First-principles data

## SrAu4Cd2 (I4/mmm)
r2SCAN results
volume per atom: 21.1 A^3/atom

## YMgAl₂ (#123)
r2SCAN results
volume per atom: 20.8 A^3/atom

## Sc3Zr3IrTe2 (P-62m)
r2SCAN results
volume per atom: 21.5 A^3/atom

## ScCoIr₂B (#123)
r2SCAN results
volume per atom: 13.3 A^3/atom